Calculated properties

| Crystal | System | Theory | Remark | Result |
|---|---|---|---|---|
| β-Si3N4 | magnesium–hafnium defect pair (Mg_Si–Hf_Si), total magnetization (μB): 0 for q = 0, 1 for q = -1 | HISS + one-dimensional multiphonon theory with HSE06 coupling | a lower electronic state was found; one vibration describes it poorly; other routes probably dominate; such values missed their lab check badly, and real capture can be far faster | direct multiphonon capture cross-section at 300 K (hole capture at charge -1) 3.5e-19 cm² |
| alpha-Al2O3 | vacancy–nitrogen defect pair (V_O–N_O), M_tot = 1 μ_B at q = +2, M_tot = 0 μ_B at q = +1, metastable state at q = +1 | DD-r2SCAN + one-dimensional multiphonon theory with HSE06 coupling | depends on where the coupling is taken; such values missed their lab check badly, and real capture can be far faster | direct multiphonon capture cross-section at 300 K (hole capture at charge +1) 9.1e-21 cm² |
| monoclinic HfO2 | vacancy–carbon defect pair (V_O–C_O), first O site 4-coordinate by Hf, mean 2.20 Å, second O site 3-coordinate by Hf, mean 2.08 Å, spin-only moments 0 μB (charge +2) and 1 μB (charge +1), charge +2 in a higher-lying local minimum | r2SCAN + one-dimensional multiphonon theory with HSE06 coupling | one charge is never the lowest (negative U); a lower electronic state was found; the carrier changes its orbital on the way; from an extrapolated curve; near or past the s-wave limit, so it only shows fast capture; such values missed their lab check badly, and real capture can be far faster | direct multiphonon capture cross-section at 300 K (electron capture at charge +2) 1.7e-13 cm² |
| wurtzite GaN | hydrogen–sulfur defect pair (H_i–S_N), M_tot = 1 μ_B at q = +1, M_tot = 0 μ_B at q = 0, metastable state at q = +1 | HISS + one-dimensional multiphonon theory with HSE06 coupling | one charge is never the lowest (negative U); the pair isn't bound at some charges; other routes probably dominate; such values missed their lab check badly, and real capture can be far faster | direct multiphonon capture cross-section at 300 K (electron capture at charge +1) 8.4e-16 cm² |
| low quartz (SiO2) | boron at an interstitial site (B_i), M_tot = 1 μ_B at q = 0, M_tot = 0 μ_B at q = -1, metastable state at q = -1 | DD-r2SCAN + one-dimensional multiphonon theory with HSE06 coupling | one charge is never the lowest (negative U); a lower electronic state was found; one vibration describes it poorly; such values missed their lab check badly, and real capture can be far faster | direct multiphonon capture cross-section at 300 K (electron capture at charge 0) 2e-16 cm² |